bulk GaF3 (space group R-3c), etch reaction GaF3(s) + 2 NH3(g) → GaF3(NH3)2(g) / HSE06-D3(BJ)//r²SCAN+rVV10 (remark: only r2SCAN+rVV10 has a lab check's verdict) / energy of the overall reaction per atom removed: -0.04 eV